WSSe [P-6m2] by GFN1-xTB (tight binding) (remark: doubtful: it relaxed to a cell whose proportions differ from the given one's by over 8%) -> electron band mass 0.58 m₀
platinum palladium silicide PtPdSi2 [P21/m], +1.2% biaxial strain in the (010) plane by optB88-vdW -> average volume per atom 15.7 Å^3/atom
Ni7Ge3Si [P-6m2] by HSE06 -> theoretical E_g 0.00 eV
lithium silver tantalum selenide LiAg2TaSe4 [I-4] by PBEsol -> average volume per atom 25.2 Å^3/atom